Computed values

- the reaction MoCl5* + B* → MoCl4* + BCl* on Mo(110) precovered with 23.2 B per nm², 1.12 nm² cell: harmonic transition-state theory on r²SCAN+rVV10//rev-vdW-DF2 (remark: the same calculation in rev-vdW-DF2 missed its lab check on clean surfaces' barriers; the barrier may be too low, as DFT didn't follow the whole path; DFT didn't follow the whole path) log10 of the forward rate constant in s⁻¹ (200 °C, per site at unit coverages) 8.5, log10 of the forward rate constant in s⁻¹ (300 °C, per site at unit coverages) 9.2, log10 of the forward rate constant in s⁻¹ (400 °C, per site at unit coverages) 9.7
- surface reaction CH₃Cl_ads → CH₃_ads + Cl_ads on single-crystal Ir(111): harmonic transition-state theory on r²SCAN+rVV10//rev-vdW-DF2 (remark: the same calculation in rev-vdW-DF2 missed its lab check on barriers; a stray imaginary mode, so a lower structure may lie near; the program warned about an electronic state) log10 of the forward rate constant in s⁻¹ (200 °C) 2.7, log10 of the forward rate constant in s⁻¹ (300 °C) 4.5, log10 of the forward rate constant in s⁻¹ (400 °C) 5.9, log10 of the backward rate constant in s⁻¹ (300 °C, per site at unit coverages) -5.7, log10 of the reaction probability per collision from the gas (300 °C) -4.6
- Langmuir–Hinshelwood step HI* + O* → OH* + I* on Ni/Si-terminated NiSi(111): harmonic transition-state theory on r²SCAN+rVV10//rev-vdW-DF2 (remark: the same calculation in rev-vdW-DF2 missed its lab check on barriers) log10 of the forward rate constant in s⁻¹ (200 °C, per site at unit coverages) 11.0, log10 of the forward rate constant in s⁻¹ (300 °C, per site at unit coverages) 11.1, log10 of the forward rate constant in s⁻¹ (400 °C, per site at unit coverages) 11.2, log10 of the backward rate constant in s⁻¹ (300 °C, per site at unit coverages) -1.7
- surface reaction CH₃CH(C)NCHC_ads → CH₃C(C)NCHC_ads + H_ads on single-crystal Ni(111): harmonic transition-state theory on r²SCAN+rVV10//rev-vdW-DF2 (remark: the same calculation in rev-vdW-DF2 missed its lab check on barriers) log10 of the forward rate constant in s⁻¹ (200 °C) 9.6, log10 of the forward rate constant in s⁻¹ (300 °C) 10.2, log10 of the forward rate constant in s⁻¹ (400 °C) 10.7, log10 of the backward rate constant in s⁻¹ (300 °C, per site at unit coverages) 3.6
- elementary step SiHOCH₃* + * → CH₃O* + SiH* on Si-terminated TaSi₂(101̄2): harmonic transition-state theory on r²SCAN+rVV10//rev-vdW-DF2 (remark: the same calculation in rev-vdW-DF2 missed its lab check on barriers; the surface itself rearranges) log10 of the forward rate constant in s⁻¹ (200 °C) 10.5, log10 of the forward rate constant in s⁻¹ (300 °C) 10.8, log10 of the forward rate constant in s⁻¹ (400 °C) 11.1
- the reaction SiCl* → Cl* + Si* on Si-terminated NbSi2(10-12): harmonic transition-state theory on r²SCAN+rVV10//rev-vdW-DF2 (remark: the same calculation in rev-vdW-DF2 missed its lab check on barriers) log10 of the forward rate constant in s⁻¹ (200 °C) 3.1, log10 of the forward rate constant in s⁻¹ (300 °C) 4.8, log10 of the forward rate constant in s⁻¹ (400 °C) 5.9, log10 of the backward rate constant in s⁻¹ (300 °C, per site at unit coverages) 4.2
- the reaction Al(CH3)3Cl* → Al(CH3)3* + Cl* on Al/Co-terminated CoAl(110): harmonic transition-state theory on optB88-vdW//rev-vdW-DF2 (remark: the same calculation in rev-vdW-DF2 missed its lab check on barriers; the barrier may be too low, as DFT didn't follow the whole path) log10 of the forward rate constant in s⁻¹ (200 °C) 11.7, log10 of the forward rate constant in s⁻¹ (300 °C) 11.9, log10 of the forward rate constant in s⁻¹ (400 °C) 12.1, log10 of the backward rate constant in s⁻¹ (300 °C, per site at unit coverages) 9.4
- the reaction SiHCH3* → CH3* + SiH* on Ru(0001): harmonic transition-state theory on rev-vdW-DF2 (remark: this method missed its lab check on barriers; a bond is so stretched that an adsorbate may be little more than its pieces; the barrier may be far too high, as the path may not begin at the reactant's lowest pose) log10 of the forward rate constant in s⁻¹ (200 °C) 0.8, log10 of the forward rate constant in s⁻¹ (300 °C) 2.8, log10 of the forward rate constant in s⁻¹ (400 °C) 4.2